Simulation summary

Compound; Case; Theory; Remark; Kinetic energy of the atoms that stay (at the run's end, after 539 fs) [eV]; Gain in potential energy (at the run's end, after 539 fs) [eV]; Energy carried off by the damping that stands for the surrounding solid (at the run's end, after 539 fs) [eV]
Si(111), with one H on each top Si atom, after 7.8 exchanges per nm² of H for F; one impact of a neutral 50 eV Ar atom, incident along the normal, on a line that passes 1.72 Å from F 1.6 Å above the top and 1.72 Å from Si at the top, slab at 0 K; r2SCAN molecular dynamics; "the slab is thin for this impact; one trajectory, not a mean"; 6.49; 22.65; 20.47